Computed values

Zn2SnO4 (P4122) with Zr on 6.25% of the Sn sites (7.7×10²⁰ cm⁻³), periodic array of neutral dopants, at the undoped r2SCAN lattice, no spin-orbit coupling; LAK on r²SCAN geometries (remark: not checked against measurements); centroid of the Zr d resonance in the conduction band with respect to the VBM: 5.28 eV; energy above the valence band edge of the bottom of the conduction-band Zr d level: 4.87 eV; E_top − E_VBM for the Zr d level in the conduction band: 5.52 eV; Zr d-level occupancy (level in the CB): 0.0 %; Zr weight (Zr d level in CB): 62 %